DFT results

Compound & Symmetry & Method & Result \\
\hline
CdC4N2H4Cl2 & C2/m & r2SCAN+rVV10 & gap slope with pressure -49.4 meV/GPa; calculated gap slope with log volume 1.11 eV; calculated least direct gap slope with log volume 0.87 eV; hydrostatic bulk modulus 22.4 GPa \\
AgRb$_{2}$Cl$_{2}$F$_{2}$ & I4/mmm, tetragonal & r²SCAN & electrons per atom (filled shells, F 2p) 5.7; band centre from the Fermi level (filled shells, F 2p) -3.05 eV \\
CrCeN₂H & No. 123 & r²SCAN & net magnetic moment 0.0 μB/atom \\
C$_{10}$H$_{20}$N$_{2}$O$_{6}$ & P2$_{1}$/c, monoclinic & r2SCAN+rVV10 & mean electron effective mass 26.00 m_e \\
CaMgGa3 & Cmcm & r²SCAN & volume 22 Å³/atom \\
OsAlBiO$_{6}$ & P312, trigonal & r²SCAN & sizes of spin moments (with spin-orbit coupling, Os) 0.76 μB \\
Cu$_{3}$FeP$_{4}$O$_{16}$ & Pm, monoclinic & r2SCAN+U & energy above hull 76 meV/atom; density 3.50 g/cm³ \\
Pd$_{2}$Fe & Immm, orthorhombic & r²SCAN & plasma frequency 6.06 eV; rms Fermi velocity 6.54 ×10⁵ m/s; resistivity times mean free path 10.4 ×10⁻¹⁶ Ω m²; lowest plasma frequency 5.55 eV; highest plasma frequency 6.60 eV; resistivity times mean free path along best axis 8.62 ×10⁻¹⁶ Ω m² \\